Relaxed structures from a DFT study of Ge on Si's site at the Frank partial of vacancy type in Si (Fd-3m)

They can include metastable forms and reference structures, such as a clean host or a free molecule. Learned potentials proposed many of the starting structures, and made any amorphous part.

The defect in the dipole's cell (GeSi615), relaxed in r2SCAN:
616
Lattice="21.269 -20.057 -2.2998 19.0102 20.057 1.6686 0 0 15.3992" pbc="T T T"
Si 31.862 -7.046 -0.557
Si 34.04 -6.044 -0.589
Si 34.051 -3.648 -0.614
Si 29.591 -3.134 -0.612
Si 36.285 -2.787 -0.623
Si 23 -13.38 -0.361
Si 23.03 -11.028 -0.366
Si 29.715 -10.59 -0.447
Si 25.258 -10.154 -0.395
Si 25.291 -7.795 -0.394
Si 20.736 -7.297 -0.357
Si 27.481 -6.788 -0.434
Si 20.727 -4.99 -0.352
Si 27.51 -4.41 -0.419
Si 22.927 -4.213 -0.361
Si 18.591 -1.136 -0.365
Si 18.443 -17.276 -0.34
Si 20.716 -16.521 -0.347
Si 20.745 -14.171 -0.341
Si 16.187 -13.323 -0.303
Si 16.201 -10.961 -0.295
Si 18.482 -10.341 -0.329
Si 18.497 -8.023 -0.336
Si 14.018 -6.884 -0.294
Si 14.035 -4.55 -0.329
Si 16.34 -4.171 -0.344
Si 22.75 -1.935 -0.288
Si 11.762 -9.72 -0.196
Si 11.73 -7.331 -0.165
Si 24.857 -1.113 -0.212
Si 7.361 -6.056 -0.085
Si 24.831 1.152 -0.116
Si 7.395 -3.637 -0.044
Si 9.664 -2.887 -0.048
Si 2.823 -0.379 0.042
Si 27.109 1.383 0.042
Si 7.314 0.441 0.129
Si 9.549 -0.347 0.241
Si 30.735 0.363 1.08
Si 32.97 -0.425 1.191
Si 30.735 -3.881 1.319
Si 32.916 -2.862 1.307
Si 13.176 -1.369 1.276
Si 39.707 -0.376 1.303
Si 37.46 0.397 1.279
Si 30.722 -6.313 1.369
Si 15.454 -1.138 1.434
Si 30.621 2.903 1.368
Si 32.89 3.653 1.364
Si 32.923 6.072 1.406
Si 26.372 -13.251 1.537
Si 26.399 -10.874 1.525
Si 28.579 -9.873 1.484
Si 28.616 -7.483 1.479
Si 24.124 -7.133 1.538
Si 26.311 -3.855 1.53
Si 15.428 1.127 1.531
Si 28.556 7.346 1.485
Si 28.525 9.735 1.516
Si 21.865 -17.284 1.575
Si 24.123 -16.486 1.568
Si 17.322 -14.124 1.613
Si 24.145 -14.122 1.56
Si 19.599 -13.421 1.588
Si 19.625 -11.082 1.59
Si 21.879 -10.313 1.564
Si 15.11 -10.098 1.638
Si 21.898 -7.98 1.563
Si 15.107 -7.753 1.625
Si 17.396 -7.243 1.592
Si 17.416 -4.945 1.582
Si 24.122 -4.806 1.554
Si 19.634 -4.226 1.577
Si 12.966 -3.657 1.594
Si 19.603 -1.921 1.569
Si 21.745 -1.149 1.633
Si 17.535 1.949 1.607
Si 26.251 4.564 1.649
Si 26.267 6.899 1.614
Si 21.819 10.344 1.621
Si 24.092 10.976 1.61
Si 24.097 13.339 1.623
Si 12.837 -10.651 1.711
Si 26.065 -1.57 1.717
Si 21.694 1.151 1.683
Si 17.356 4.228 1.68
Si 23.946 4.185 1.663
Si 12.773 4.423 1.739
Si 19.557 5.005 1.671
Si 19.548 7.312 1.676
Si 14.991 7.809 1.714
Si 21.79 8.031 1.652
Si 15.018 10.169 1.712
Si 17.245 11.044 1.682
Si 17.283 13.397 1.682
Si 19.537 14.195 1.658
Si 19.566 16.544 1.665
Si 21.841 17.294 1.66
Si 8.415 -7.002 1.823
Si 10.659 -6.373 1.786
Si 10.662 -3.953 1.835
Si 23.836 1.915 1.788
Si 12.801 6.802 1.753
Si 10.566 10.605 1.767
Si 3.984 -3.546 1.91
Si 6.253 -2.799 1.899
Si 3.998 2.804 1.943
Si 10.692 3.148 1.933
Si 6.233 3.664 1.935
Si 6.242 6.059 1.909
Si 8.42 7.061 1.877
Si 6.199 -0.386 2.029
Si 27.681 0.134 2.025
Si 3.962 0.41 1.979
Si 10.566 0.682 2.223
Si 29.718 -0.667 2.948
Si 12.603 -0.12 3.144
Si 34.085 0.404 3.142
Si 34.051 -3.648 3.236
Si 29.591 -3.134 3.237
Si 36.285 -2.786 3.227
Si 36.322 -0.392 3.192
Si 31.862 -7.046 3.293
Si 34.04 -6.044 3.261
Si 34.034 2.819 3.272
Si 36.303 3.569 3.261
Si 29.623 3.968 3.335
Si 31.869 7.017 3.347
Si 29.715 -10.59 3.403
Si 27.481 -6.788 3.416
Si 27.51 -4.41 3.43
Si 16.449 -1.901 3.38
Si 29.626 6.388 3.384
Si 18.443 -17.275 3.51
Si 20.716 -16.521 3.503
Si 20.745 -14.171 3.509
Si 23 -13.38 3.488
Si 16.187 -13.323 3.546
Si 23.03 -11.028 3.484
Si 18.482 -10.341 3.52
Si 25.258 -10.154 3.455
Si 18.497 -8.023 3.513
Si 25.291 -7.795 3.455
Si 20.736 -7.297 3.493
Si 20.727 -4.99 3.498
Si 14.035 -4.55 3.52
Si 16.34 -4.171 3.506
Si 22.927 -4.213 3.489
Si 18.591 -1.136 3.485
Si 18.54 1.164 3.536
Si 14.219 1.582 3.451
Si 25.179 7.768 3.544
Si 25.175 10.112 3.532
Si 27.448 10.666 3.459
Si 16.201 -10.961 3.555
Si 14.018 -6.884 3.556
Si 22.749 -1.935 3.562
Si 24.857 -1.113 3.637
Si 20.682 1.936 3.599
Si 27.319 3.671 3.575
Si 13.971 3.867 3.639
Si 20.65 4.241 3.592
Si 16.159 4.817 3.615
Si 22.869 4.959 3.587
Si 16.155 7.143 3.631
Si 22.89 7.258 3.578
Si 18.38 7.988 3.606
Si 18.371 10.316 3.606
Si 13.882 10.889 3.645
Ge 20.658 11.097 3.579
Si 13.91 13.266 3.633
Si 20.685 13.472 3.582
Si 16.138 14.139 3.61
Si 22.966 14.148 3.557
Si 16.16 16.503 3.602
Si 18.417 17.303 3.595
Si 11.762 -9.72 3.653
Si 11.73 -7.331 3.685
Si 24.831 1.152 3.734
Si 11.666 7.497 3.691
Si 11.702 9.888 3.686
Si 7.361 -6.056 3.765
Si 7.395 -3.637 3.806
Si 9.664 -2.888 3.802
Si 9.56 6.328 3.801
Si 2.823 -0.379 3.892
Si 0.576 0.395 3.868
Si 27.109 1.383 3.892
Si 7.367 2.878 3.863
Si 9.548 3.896 3.851
Si 7.314 0.441 3.98
Si 9.549 -0.347 4.091
Si 30.735 0.363 4.93
Si 32.97 -0.425 5.041
Si 13.176 -1.369 5.127
Si 37.46 0.397 5.129
Si 30.722 -6.313 5.219
Si 30.735 -3.881 5.169
Si 32.916 -2.862 5.157
Si 39.706 -0.376 5.154
Si 30.621 2.903 5.218
Si 32.89 3.653 5.214
Si 28.579 -9.873 5.334
Si 28.616 -7.483 5.328
Si 15.454 -1.138 5.284
Si 32.923 6.072 5.255
Si 28.556 7.346 5.334
Si 21.866 -17.284 5.425
Si 24.123 -16.486 5.418
Si 24.145 -14.122 5.41
Si 19.599 -13.421 5.438
Si 26.372 -13.251 5.387
Si 19.625 -11.082 5.44
Si 26.399 -10.874 5.375
Si 21.879 -10.313 5.414
Si 21.898 -7.98 5.413
Si 17.396 -7.243 5.441
Si 24.124 -7.133 5.388
Si 17.417 -4.945 5.431
Si 24.122 -4.806 5.404
Si 19.634 -4.226 5.426
Si 26.311 -3.855 5.38
Si 12.966 -3.657 5.444
Si 19.603 -1.921 5.419
Si 15.428 1.127 5.381
Si 28.525 9.735 5.366
Si 17.322 -14.124 5.463
Si 15.11 -10.098 5.488
Si 15.107 -7.753 5.475
Si 21.745 -1.149 5.482
Si 21.694 1.151 5.533
Si 17.535 1.949 5.457
Si 17.356 4.228 5.53
Si 23.946 4.185 5.513
Si 26.251 4.564 5.499
Si 19.557 5.005 5.521
Si 26.267 6.898 5.464
Si 19.547 7.312 5.527
Si 21.79 8.03 5.51
Si 21.819 10.344 5.527
Si 17.244 11.044 5.54
Si 24.092 10.976 5.47
Si 24.097 13.34 5.474
Si 17.282 13.397 5.531
Si 19.537 14.195 5.515
Si 19.566 16.544 5.52
Si 21.841 17.294 5.51
Si 12.838 -10.651 5.56
Si 10.659 -6.373 5.636
Si 26.065 -1.569 5.567
Si 23.836 1.915 5.638
Si 12.773 4.423 5.589
Si 12.801 6.802 5.604
Si 14.991 7.809 5.564
Si 15.018 10.169 5.567
Si 10.566 10.605 5.617
Si 8.416 -7.002 5.673
Si 10.662 -3.953 5.685
Si 6.25 -2.803 5.748
Si 8.42 7.061 5.727
Si 3.98 -3.552 5.76
Si 3.962 0.409 5.829
Si 3.998 2.803 5.793
Si 10.692 3.148 5.783
Si 6.232 3.664 5.785
Si 6.242 6.059 5.759
Si 6.198 -0.388 5.879
Si 27.681 0.134 5.874
Si 10.566 0.682 6.073
Si 29.718 -0.667 6.797
Si 36.322 -0.393 7.041
Si 12.604 -0.119 6.994
Si 34.085 0.404 6.991
Si 31.862 -7.046 7.143
Si 34.04 -6.044 7.111
Si 34.05 -3.648 7.086
Si 29.591 -3.134 7.087
Si 36.285 -2.787 7.077
Si 34.034 2.819 7.121
Si 36.303 3.569 7.11
Si 16.45 -1.901 7.23
Si 29.623 3.968 7.185
Si 29.626 6.388 7.234
Si 31.87 7.017 7.197
Si 23 -13.38 7.338
Si 23.03 -11.028 7.334
Si 29.715 -10.59 7.253
Si 25.258 -10.154 7.305
Si 25.291 -7.795 7.305
Si 20.736 -7.297 7.343
Si 27.481 -6.788 7.266
Si 20.727 -4.991 7.348
Si 27.51 -4.41 7.28
Si 22.927 -4.213 7.339
Si 18.591 -1.136 7.335
Si 14.22 1.584 7.301
Si 27.452 10.666 7.311
Si 18.443 -17.276 7.36
Si 20.716 -16.521 7.352
Si 20.745 -14.171 7.358
Si 16.187 -13.323 7.396
Si 16.201 -10.961 7.404
Si 18.482 -10.341 7.37
Si 18.497 -8.023 7.363
Si 14.019 -6.884 7.406
Si 14.035 -4.55 7.37
Si 16.34 -4.171 7.356
Si 22.75 -1.935 7.411
Si 18.54 1.163 7.386
Si 20.682 1.935 7.449
Si 27.32 3.671 7.425
Si 20.651 4.241 7.442
Si 22.87 4.956 7.439
Si 22.891 7.253 7.431
Si 25.18 7.767 7.395
Si 25.181 10.112 7.385
Si 20.659 11.098 7.436
Si 20.686 13.438 7.432
Si 22.963 14.141 7.408
Si 18.416 17.305 7.447
Si 11.764 -9.72 7.504
Si 11.73 -7.331 7.535
Si 24.857 -1.113 7.487
Si 13.973 3.87 7.489
Si 16.162 4.821 7.465
Si 16.159 7.148 7.481
Si 11.666 7.497 7.541
Si 18.385 7.995 7.456
Si 11.701 9.887 7.537
Si 18.404 10.328 7.455
Si 13.879 10.889 7.497
Si 13.91 13.266 7.483
Si 16.138 14.138 7.46
Si 16.159 16.502 7.452
Si 7.362 -6.057 7.614
Si 24.831 1.152 7.584
Si 7.394 -3.637 7.656
Si 9.663 -2.888 7.652
Si 2.823 -0.38 7.742
Si 0.576 0.395 7.718
Si 27.109 1.383 7.742
Si 7.367 2.877 7.713
Si 9.548 3.896 7.701
Si 9.56 6.327 7.651
Si 7.314 0.44 7.829
Si 9.549 -0.348 7.94
Si 30.735 0.363 8.779
Si 32.97 -0.425 8.89
Si 30.735 -3.881 9.019
Si 32.915 -2.862 9.007
Si 13.176 -1.368 8.976
Si 39.707 -0.378 9.003
Si 37.46 0.396 8.978
Si 30.721 -6.313 9.069
Si 15.454 -1.138 9.134
Si 30.621 2.902 9.068
Si 32.89 3.653 9.064
Si 32.924 6.072 9.105
Si 26.372 -13.251 9.236
Si 26.398 -10.874 9.224
Si 28.578 -9.873 9.184
Si 28.615 -7.483 9.178
Si 24.124 -7.134 9.238
Si 26.311 -3.856 9.23
Si 15.428 1.128 9.231
Si 28.557 7.346 9.185
Si 28.527 9.734 9.217
Si 21.866 -17.284 9.275
Si 24.123 -16.486 9.268
Si 17.322 -14.124 9.313
Si 24.145 -14.123 9.26
Si 19.599 -13.421 9.288
Si 19.625 -11.082 9.29
Si 21.879 -10.313 9.264
Si 15.111 -10.098 9.338
Si 21.898 -7.98 9.263
Si 15.107 -7.753 9.325
Si 17.396 -7.243 9.291
Si 17.417 -4.945 9.281
Si 24.122 -4.806 9.254
Si 19.634 -4.226 9.276
Si 12.966 -3.657 9.294
Si 19.603 -1.921 9.269
Si 21.745 -1.149 9.332
Si 17.535 1.949 9.307
Si 26.251 4.564 9.349
Si 26.268 6.898 9.314
Si 24.085 10.976 9.316
Si 24.098 13.339 9.324
Si 12.839 -10.651 9.41
Si 26.065 -1.57 9.417
Si 21.694 1.151 9.383
Si 17.357 4.228 9.379
Si 23.947 4.183 9.364
Si 12.774 4.424 9.439
Si 19.557 5.005 9.371
Si 19.548 7.312 9.376
Si 14.992 7.809 9.414
Si 21.788 8.037 9.356
Si 15.023 10.169 9.414
Si 21.803 10.356 9.353
Si 17.252 11.043 9.385
Si 17.283 13.396 9.381
Si 19.539 14.187 9.361
Si 19.567 16.538 9.368
Si 21.84 17.292 9.36
Si 8.416 -7.002 9.523
Si 10.66 -6.373 9.485
Si 10.662 -3.953 9.535
Si 23.836 1.914 9.489
Si 12.802 6.802 9.453
Si 10.564 10.605 9.468
Si 3.98 -3.553 9.609
Si 6.25 -2.803 9.598
Si 3.998 2.803 9.643
Si 10.693 3.148 9.632
Si 6.232 3.664 9.634
Si 6.242 6.059 9.609
Si 8.42 7.061 9.577
Si 6.198 -0.389 9.728
Si 27.681 0.133 9.724
Si 3.961 0.409 9.679
Si 10.566 0.682 9.922
Si 29.718 -0.667 10.647
Si 12.604 -0.119 10.843
Si 34.085 0.404 10.841
Si 34.05 -3.648 10.935
Si 29.591 -3.134 10.937
Si 36.285 -2.787 10.927
Si 36.322 -0.393 10.891
Si 31.862 -7.046 10.992
Si 34.039 -6.044 10.96
Si 34.034 2.819 10.971
Si 36.303 3.569 10.96
Si 29.623 3.968 11.035
Si 31.87 7.017 11.047
Si 29.714 -10.59 11.102
Si 27.481 -6.788 11.116
Si 27.51 -4.41 11.13
Si 16.45 -1.901 11.08
Si 29.627 6.387 11.084
Si 18.443 -17.275 11.21
Si 20.716 -16.521 11.202
Si 20.745 -14.171 11.208
Si 23 -13.38 11.188
Si 16.187 -13.324 11.246
Si 23.03 -11.028 11.184
Si 18.482 -10.341 11.22
Si 25.258 -10.154 11.155
Si 18.497 -8.023 11.213
Si 25.291 -7.795 11.155
Si 20.736 -7.297 11.192
Si 20.727 -4.991 11.198
Si 14.035 -4.55 11.22
Si 16.34 -4.171 11.205
Si 22.927 -4.214 11.189
Si 18.591 -1.136 11.185
Si 18.54 1.164 11.236
Si 14.22 1.584 11.151
Si 25.179 7.768 11.244
Si 25.177 10.112 11.232
Si 27.45 10.666 11.159
Si 16.201 -10.961 11.254
Si 14.019 -6.884 11.255
Si 22.75 -1.935 11.261
Si 24.858 -1.114 11.337
Si 20.682 1.935 11.299
Si 27.32 3.671 11.275
Si 13.973 3.87 11.339
Si 20.651 4.241 11.292
Si 16.162 4.821 11.314
Si 22.869 4.959 11.287
Si 16.159 7.148 11.331
Si 22.89 7.257 11.277
Si 18.386 7.995 11.306
Si 18.404 10.328 11.306
Si 13.883 10.889 11.345
Si 20.659 11.098 11.279
Si 13.91 13.266 11.333
Si 20.685 13.437 11.282
Si 16.138 14.138 11.309
Si 22.962 14.14 11.257
Si 16.16 16.502 11.302
Si 18.417 17.301 11.295
Si 11.763 -9.72 11.352
Si 11.73 -7.331 11.385
Si 24.832 1.151 11.434
Si 11.667 7.497 11.39
Si 11.703 9.888 11.385
Si 7.362 -6.057 11.464
Si 7.394 -3.637 11.506
Si 9.663 -2.888 11.501
Si 9.561 6.327 11.5
Si 2.823 -0.38 11.592
Si 0.576 0.395 11.567
Si 27.109 1.382 11.592
Si 7.367 2.878 11.562
Si 9.548 3.896 11.55
Si 7.314 0.44 11.679
Si 9.549 -0.348 11.79
Si 30.735 0.363 12.629
Si 32.97 -0.425 12.74
Si 13.176 -1.368 12.826
Si 37.46 0.397 12.828
Si 30.722 -6.313 12.919
Si 30.735 -3.881 12.869
Si 32.916 -2.862 12.857
Si 39.706 -0.376 12.852
Si 30.621 2.902 12.918
Si 32.89 3.653 12.914
Si 28.579 -9.873 13.033
Si 28.616 -7.483 13.028
Si 15.454 -1.138 12.984
Si 32.924 6.072 12.955
Si 28.557 7.346 13.034
Si 21.865 -17.284 13.124
Si 24.123 -16.486 13.118
Si 24.145 -14.122 13.11
Si 19.599 -13.421 13.138
Si 26.372 -13.251 13.086
Si 19.625 -11.082 13.14
Si 26.399 -10.874 13.074
Si 21.879 -10.313 13.113
Si 21.898 -7.98 13.113
Si 17.396 -7.243 13.141
Si 24.124 -7.134 13.088
Si 17.416 -4.945 13.131
Si 24.122 -4.806 13.104
Si 19.634 -4.226 13.126
Si 26.311 -3.856 13.08
Si 12.966 -3.657 13.143
Si 19.603 -1.921 13.119
Si 15.428 1.128 13.081
Si 28.527 9.734 13.065
Si 17.322 -14.124 13.162
Si 15.111 -10.098 13.187
Si 15.107 -7.753 13.175
Si 21.745 -1.149 13.182
Si 21.694 1.151 13.233
Si 17.535 1.95 13.156
Si 17.357 4.228 13.229
Si 23.947 4.183 13.211
Si 26.251 4.564 13.198
Si 19.557 5.005 13.22
Si 26.268 6.898 13.163
Si 19.549 7.312 13.226
Si 21.788 8.037 13.205
Si 21.804 10.356 13.194
Si 17.252 11.043 13.236
Si 24.086 10.976 13.164
Si 24.098 13.339 13.173
Si 17.283 13.396 13.232
Si 19.539 14.187 13.212
Si 19.567 16.538 13.217
Si 21.84 17.292 13.21
Si 12.838 -10.651 13.26
Si 10.659 -6.373 13.335
Si 26.065 -1.57 13.267
Si 23.836 1.914 13.337
Si 12.774 4.424 13.288
Si 12.802 6.802 13.303
Si 14.992 7.809 13.264
Si 15.023 10.169 13.264
Si 10.564 10.605 13.316
Si 8.416 -7.002 13.372
Si 10.662 -3.953 13.384
Si 6.25 -2.803 13.448
Si 8.42 7.061 13.426
Si 3.98 -3.552 13.459
Si 3.962 0.409 13.528
Si 3.998 2.803 13.493
Si 10.693 3.148 13.482
Si 6.232 3.664 13.484
Si 6.242 6.059 13.458
Si 6.198 -0.388 13.578
Si 27.681 0.133 13.574
Si 10.566 0.682 13.772
Si 29.718 -0.667 14.497
Si 36.322 -0.393 14.741
Si 12.604 -0.119 14.693
Si 34.085 0.404 14.691
Si 34.034 2.819 14.821
Si 36.303 3.569 14.81
Si 16.449 -1.901 14.93
Si 29.623 3.968 14.884
Si 29.626 6.388 14.934
Si 31.87 7.017 14.897
Si 14.22 1.584 15.001
Si 27.452 10.666 15.007
Si 18.54 1.164 15.085
Si 20.681 1.936 15.149
Si 27.32 3.671 15.125
Si 20.651 4.241 15.142
Si 22.87 4.957 15.135
Si 22.891 7.253 15.124
Si 25.18 7.767 15.093
Si 25.181 10.112 15.078
Si 20.659 11.098 15.121
Si 20.686 13.437 15.131
Si 22.963 14.14 15.106
Si 18.416 17.305 15.143
Si 13.973 3.87 15.189
Si 16.162 4.821 15.164
Si 16.159 7.148 15.181
Si 11.666 7.497 15.24
Si 18.386 7.995 15.155
Si 11.701 9.887 15.234
Si 18.404 10.327 15.155
Si 13.879 10.889 15.192
Si 13.91 13.266 15.182
Si 16.138 14.138 15.159
Si 16.16 16.502 15.151
Si 9.56 6.328 15.35
Si 0.576 0.395 15.417
Si 7.367 2.878 15.412
Si 9.548 3.896 15.4
